Computed values

Ga$_3$PdRh$_2$Sc$_3$ (P$\bar{6}$2m) by PBEsol → lowest zone-center optical phonon frequency (negative if imaginary) 88.62 cm^-1
CaVB4 (P6/mmm), Ti substituting for V, 1 in 4 by mBEEF → D(E) averaged from about 0.4 eV below to about 0.4 eV above E$_F$ 0.319 states/eV per atom
TaRb$_2$SCl$_5$ (I4mm) by r2SCAN0 → calculated width of the largest electronic gap close to E$_F$ 4.343 eV, calculated E$_{gap}$ (HOMO-LUMO) 4.343 eV
(10$\bar{1}$0) Sn$_3$PdLa$_3$Ge$_2$ surface (P$\bar{6}$2m), film thickness 19.8 Å by PBEsol → E$_{vac}$ − E$_F$ 2.7 eV
(010) Mg$_2$RaS$_3$ surface (Immm), film thickness 7.8 Å by HSE06 → average nearest-neighbor distance ⟨d$_{NN}$⟩ 2.597 angstrom, separation of the film's two opposite outermost atomic planes 5.470 angstrom, shortest interatomic distance 2.411 angstrom
GaMo$_2$B (P6$_3$/mmc) by r²SCAN → D(E) averaged from about 0.4 eV below to about 0.4 eV above E$_F$ 0.435 states/eV per atom
VMo4Si10 (I4/mmm) by HSE12s → D(E) averaged from about 0.4 eV below to about 0.4 eV above E$_F$ 0.159 states/eV per atom
(010) Al$_5$Co$_6$Ta surface (Cmmm), film thickness 18.3 Å by EAM (force field) → surface energy σ 1.2 J/m^2